DFT results

cubic La$_{2}$O$_{3}$, Pt at the La position, 24d Wyckoff site with 6 oxygen neighbors, average site–O distance 2.45 Å | DFT-r2SCAN | Q$_{Bader}$(Pt), q = +4 2.04 e | Q$_{Bader}$(Pt), q = +3 1.93 e | Q$_{Bader}$(Pt), q = +2 1.73 e | Q$_{Bader}$(Pt), q = +1 1.51 e | Q$_{Bader}$(Pt), q = 0 1.06 e | Q$_{Bader}$(Pt), q = -1 0.75 e